First-principles data

- tetragonal Ca₂B₂SiO₇ (space group P-42₁m, tetragonal): DFT-LDA (remark: doubtful) hole mass (harmonic mean over directions) 3.362 m_e